At the r²SCAN level, S_Si at a Lomer edge dislocation in Si (Fd-3m, #227) (Burgers vector 1/2⟨110⟩, line along ⟨110⟩, glide plane (001), core structure: 5/7 ring, one defect per 15.4 Å of line) (remark: the crystal between the cell's cores is strongly sheared) shows a d_min(S–X) in bulk, X = any neighboring atom, charge state +1 of 2.44 Å, a Löwdin atomic charge on S in the bulk (q = +1) of -0.08 e and a Hirshfeld μ(S), bulk site, charge state +1 of 0.06 Bohr magnetons.